First-principles data

We ran GGA-PBEsol on SrAg2SnGe in Imm2 and found that its theoretical VBM–CBM gap is 0.00 eV.
We ran DSH on ZnAlAsSe in R3m and found that its theoretical VBM–CBM gap is 2.71 eV.